Compound; Method; Remark; log10(kf/s⁻¹) at 200 °C; log10(kf/s⁻¹) at 300 °C; log10(kf/s⁻¹) at 400 °C; lg(k_rev/s⁻¹) at 300 °C, site-normalised, unit coverages
CCC* → C2* + C* on Ru(10-15); harmonic transition-state theory on r2SCAN+rVV10//rev-vdW-DF2; the same calculation in rev-vdW-DF2 missed its lab check on barriers; 3.9; 5.5; 6.6; -4.5